orthorhombic SrMgO₂ (Pnma), (101) face, Mg-terminated, with O beneath, from the bulk band edges
functional: HSE06
E_vac − E_CBM: -0.27 eV

monoclinic AgHgVO₄ (C2), (10-1) face, O-terminated, with O beneath, from the bulk band edges
functional: HSE06
E_vac − E_CBM: 4.65 eV

NaPrTiO4 (P4/nmm), (101) surface, ending in O over Pr, from the bulk band edges
functional: HSE06
remark: 4f levels left out
E_vac − E_CBM: 1.66 eV

orthorhombic LiCaSb (Pnma), (100) face, Ca-terminated, with Li beneath, from the bulk band edges
functional: r2SCAN
E_vac − E_CBM: 1.00 eV

monoclinic LaGaTiO₅ (C2/c), (11-2) face, O-terminated, with O and O beneath, from the bulk band edges
functional: r2SCAN
E_vac − E_CBM: 3.19 eV

α-HgI₂, (114) face, terminated by half a layer of I, with half a layer of Hg, half a layer of I and I beneath, from the bulk band edges
functional: HSE06
E_vac − E_CBM: 4.68 eV

tetragonal ZnGa₂SiAs₄ (I-42m), (101) face, terminated by half a layer of Zn, with As beneath, from the bulk band edges
functional: HSE06
E_vac − E_CBM: 3.46 eV

monoclinic Cu₂ZnSiTeS₃ (Cm), (010) face, S-terminated, with Cu beneath, from the bulk band edges
functional: HSE06
E_vac − E_CBM: 4.04 eV